HfO2 in the tetragonal P42/nmc phase with 3.12% calcium and 6.25% tantalum substitution on the cation sublattice, stress-free, one quasi-random Hf29Ta2CaO64 cell / r2SCAN+rVV10 (remark: the tetragonal cell is distorted, and is tetragonal only on average) / mean Z* of Ta 6.28 e / mean Z* of Hf 5.26 e / mean Z* of Ca 2.51 e / mean Z* of O -2.62 e